## the product complex of the gas-phase abstraction Ir(MeCp)(chd) + F → Ir(cyclo[C(CH2)CHCHCHCH])(chd) + HF, doublet; chd: 1,3-cyclohexadiene
PW6B95-D3(BJ)//ωB97X-D3(BJ) results
remark: not checked against measurements
ΔH_298 with respect to the isolated reactants: -208.6 kJ/mol

## product complex of the gas-phase ligand exchange Ir(CH2CHCH2)(CO)3 + SiH3N(CH3)2 → Ir(N(CH3)2)(CO)3 + SiH3CH2CHCH2, multiplicity: singlet
PBE0-D3(BJ)//ωB97X-D3(BJ) results
remark: not checked against measurements
ΔH_298 with respect to the isolated reactants: 53.1 kJ/mol

## TaCl₅···GeH₃ pre-reaction complex for gas-phase abstraction leading to TaCl₄ + GeH₃Cl, doublet state
PW6B95-D3(BJ)//ωB97X-D3(BJ) results
remark: not checked against measurements; strong spin-orbit coupling is left out
ΔH_298 with respect to the isolated reactants: -40.5 kJ/mol

## intermediate of the gas-phase ligand exchange PtH2(CH3)Cp + AlH3 → PtH3Cp + AlH2(CH3), singlet state, old and new bonds both present
PW6B95-D3(BJ)//ωB97X-D3(BJ) results
remark: not checked against measurements
ΔH_298 with respect to the isolated reactants: -25.5 kJ/mol

## intermediate in the gas-phase exchange of ligands between Rh(CH₃)₃F₃ and Al(CH₃)₃ to give Rh(CH₃)₄F₂ and Al(CH₃)₂F, doublet, whose only reacting bonds are the old Al-C and the new Al-F, off the path
ωB97M-V//ωB97X-D3(BJ) results
remark: not checked against measurements; a species has a lower, rearranged form
ΔH_298 with respect to the isolated reactants: -266.7 kJ/mol

## reactant complex (RC) for the ligand-exchange reaction HfI₄ + Ga(CH₃)₃ → Hf(CH₃)I₃ + Ga(CH₃)₂I in the gas phase, multiplicity: singlet
PBE0-D3(BJ)//ωB97X-D3(BJ) results
remark: not checked against measurements
ΔH_298 with respect to the isolated reactants: -43.1 kJ/mol

## reactant complex of the gas-phase addition MoO2(acac)2 + CH3OH → MoO(CH3O)(acac)2(OH), singlet; acac: acetylacetonate
PW6B95-D3(BJ)//ωB97X-D3(BJ) results
remark: not checked against measurements
ΔH_298 with respect to the isolated reactants: -31.7 kJ/mol

## reactant complex of the gas-phase abstraction Ti(N(CH3)2)2Cl2 + CH3 → Ti(CH3NCH2)(N(CH3)2)Cl2 + CH4, doublet state
PW6B95-D3(BJ)//ωB97X-D3(BJ) results
remark: not checked against measurements
ΔH_298 with respect to the isolated reactants: -7.8 kJ/mol

## the product complex of the gas-phase protolysis Ru(MeCp)2 + CH3OH → Ru(CH3O)(MeCp) + MeCpH, singlet; MeCpH: 1-methylcyclopentadiene
r2SCAN-D4//ωB97X-D3(BJ) results
remark: not checked against measurements
ΔH_298 with respect to the isolated reactants: 103.6 kJ/mol

## the product complex of the gas-phase ligand exchange Pt(CH3)2(cod) + AlH(CH3)2 → PtH(CH3)(cod) + Al(CH3)3, singlet; cod: 1,5-cyclooctadiene
r2SCAN-D4//ωB97X-D3(BJ) results
remark: not checked against measurements
ΔH_298 with respect to the isolated reactants: -97.6 kJ/mol

## product complex of the gas-phase protolysis Cu(P(CH3)3)Cp + HCOOH → Cu(P(CH3)3)(HCOO) + CpH, multiplicity: singlet
ωB97M-V//ωB97X-D3(BJ) results
remark: not checked against measurements
ΔH_298 with respect to the isolated reactants: -45.6 kJ/mol

## reactant complex of the gas-phase abstraction Pt(CH3)2(cod) + Br → Pt(cyclo[CH2CH2CHCHCH2CHCHCH])(CH3)2 + HBr, doublet; cod: 1,5-cyclooctadiene
ωB97M-V//ωB97X-D3(BJ) results
remark: not checked against measurements
ΔH_298 with respect to the isolated reactants: -97.9 kJ/mol

## pre-reaction adduct of Nb(N(CH₃)₂)5 and H₂O₂ on the gas-phase protolysis path yielding Nb(N(CH₃)₂)4(OOH) + HN(CH₃)₂, multiplicity: singlet
PW6B95-D3(BJ)//ωB97X-D3(BJ) results
remark: not checked against measurements
ΔH_298 with respect to the isolated reactants: -28.4 kJ/mol

## reactant complex of the gas-phase ligand exchange Ti(CH3)Cl3 + Al(N(CH3)2)3 → Ti(N(CH3)2)(CH3)Cl2 + Al(N(CH3)2)2Cl, multiplicity: singlet
ωB97M-V//ωB97X-D3(BJ) results
remark: not checked against measurements
ΔH_298 with respect to the isolated reactants: -72.3 kJ/mol

## post-reaction adduct of the vapor-phase protonolysis Sc(N(CH₃)₂)3 + N₂H₄ → Sc(N(CH₃)₂)2(NH₂NH) + HN(CH₃)₂, multiplicity: singlet
PBE0-D3(BJ)//ωB97X-D3(BJ) results
remark: not checked against measurements
ΔH_298 with respect to the isolated reactants: -154.5 kJ/mol

## pre-reactive complex for the oxidative addition reaction PtCl₂(CO) + Cl₂ → PtCl₄(CO) in the gas phase, multiplicity: singlet
PBE0-D3(BJ)//ωB97X-D3(BJ) results
remark: not checked against measurements
ΔH_298 with respect to the isolated reactants: -74.6 kJ/mol